Mn3FeAs2 (space group Ibam, orthorhombic)
functional: r2SCAN meta-GGA
mean Bader basin volume (Mn): 12.0 Å³
mean Bader basin volume (Fe): 11.9 Å³
mean Bader basin volume (As): 21.2 Å³